First-principles data

crystal, system, functional, remark, areal density of contacts between oxygen in the film and aluminum in the electrode [per nm²], shortest distance from a film oxygen atom to an electrode aluminum atom [Å], mean contact distance between the film's oxygen and the electrode's aluminum atoms [Å], areal density of contacts between zinc in the film and nickel in the electrode [per nm²], shortest distance from a film zinc atom to an electrode nickel atom [Å], mean contact distance between the film's zinc and the electrode's nickel atoms [Å]
wurtzite ZnO(0001) thin film sandwiched between NiAl(110) electrodes under short-circuit conditions, "8 cation planes thick, CsCl-type NiAl strained to fit the film, abrupt single-domain model, at the interface that the polarization points away from", r2SCAN+rVV10, not checked against measurements, 11.1, 1.86, 1.92, 4.4, 2.74, 2.74